Calculated properties

PET-OMAD-S (machine-learned potential) run on BaO (P6_3/mmc) finished: bulk modulus K = 59 GPa; vs lab value: BaO (Fm-3m): bulk modulus 72 GPa (adiabatic)
rVV10 run on Al2IClBr4 (P1) (remark: doubtful: it relaxed to a cell whose proportions differ from the given one's by over 8%) finished: harmonic mean of the directional hole effective masses = 1.127 m0, isotropic shear modulus μ (Hill approximation) = 9.83 GPa, VRH Young's modulus = 25.27 GPa, Hill-averaged Poisson ratio = 0.285
r²SCAN+SOC run on V2Ag (Fmmm) (remark: without LO-TO splitting) finished: top zone-centre optical mode = 306 cm^-1
GFN1-xTB (tight binding) run on Ga2Al4P5As (P3m1) finished: elastic stiffness constant C44 = 31.30 GPa, Hill-averaged Poisson ratio = 0.266, Vickers hardness (empirical model) = 5.371 GPa, polycrystalline P-wave velocity = 6.073 km s⁻¹, polycrystalline shear wave velocity = 3.427 km s⁻¹, Debye temperature (elastic) = 406.3 K
GAM run on Ta3Ir6Cu2Au (Immm) finished: enthalpy of formation = -0.3 eV atom⁻¹
PBEsol run on La2PtMgN (P4/mmm) finished: average volume per atom = 21 Å^3/atom
HSE06 run on Au4AgIn (C2/m), -1.6% uniaxial strain along [001] (remark: without LO-TO splitting) finished: top zone-centre optical mode = 153 cm^-1
PBEsol run on Ru2SiP (P4/mmm) finished: average DOS within approximately ±0.2 eV of the Fermi level = 0.538 states/eV per atom, isotropic shear modulus μ (Hill approximation) = 133.0 GPa, VRH Young's modulus = 343.0 GPa, elastic stiffness constant C11 = 451.5 GPa, elastic stiffness constant C12 = 180.2 GPa, elastic stiffness constant C13 = 184.2 GPa